Simulation summary

At the r2SCAN+U level, a neutral Mn vacancy defect in Cs2MnF6 (caesium hexafluoromanganate(IV)) (Fm-3m) (Mn-rich growth conditions) shows a defect formation energy of 15.00 eV.